First-principles data

* monoclinic SrAg2SnS3Se [P2, No. 3]: GW (G0W0 from r2SCAN) median optical transition energy E_med 6.062 eV
* montroydite (HgO) [Pnma], -2.4% uniaxial strain along [010]: HSE06+BSE median optical transition energy E_med 5.442 eV
* tetragonal SrCuSeF [P4/nmm, No. 129], ε_biax = +0.75% in the (001) plane: DFT (r2SCAN) median optical transition energy E_med 6.054 eV, energy relative to the unstrained structure 0.563 meV/atom, average in-plane stress (tensile positive) 0.766 GPa
* monoclinic In4S2Se3Te [Pm, No. 6], at 4.5 GPa: r2SCAN+D3(BJ) median optical transition energy E_med 4.301 eV
* Ga3Al2P4Sb [R3m], -1.5% biaxial strain in the (11-20) plane: DFT (r2SCAN) median optical transition energy E_med 4.738 eV, energy relative to the unstrained structure 5.559 meV/atom, average in-plane stress (tensile positive) -2.659 GPa
* rhombohedral CaTiBr6 [R-3, No. 148]: DFT (r2SCAN) median optical transition energy E_med 4.601 eV
* orthorhombic Ge3Si3C2 [Pmm2, No. 25]: DFT (r2SCAN) median optical transition energy E_med 4.604 eV
* orthorhombic LaMoN3 [Ama2, No. 40], in the YMoN3 lattice: DFT (r2SCAN) median optical transition energy E_med 5.290 eV
* post-perovskite MgSiO3, at 1.5 GPa: DFT (PBEsol) median optical transition energy E_med 12.91 eV
* orthorhombic Na2CdBr4 [Cmmm, No. 65], -2.25% uniaxial deformation along [001], cell otherwise fixed: DFT (PBEsol) median optical transition energy E_med 7.830 eV, energy relative to the unstrained structure 2.213 meV/atom, uniaxial stress (tension positive) -0.912 GPa
* tetragonal MgTe [P42/mnm, No. 136], +1% uniaxial strain parallel to [100]: DFT (r2SCAN) median optical transition energy E_med 5.646 eV, energy relative to the unstrained structure -0.009 meV/atom, uniaxial stress (tension positive) 0.098 GPa
* monoclinic SrN6 [P21/m, No. 11], +1.5% uniaxial strain parallel to [100]: LAK median optical transition energy E_med 6.298 eV